Simulation summary

r2SCAN+D3(BJ) run on Se5 Te1 W3 [Cm] finished: calculated band gap = 1.04 eV
HSE06 run on YScIn4N6 [C2/m] finished: calculated band gap = 1.57 eV
HSEsol run on Co3 Zn1 [R-3m] finished: calculated band gap = 0.00 eV
r²SCAN run on ordered Cs0.5Rb0.5AgBr3 [I-4m2] finished: calculated band gap = 0.00 eV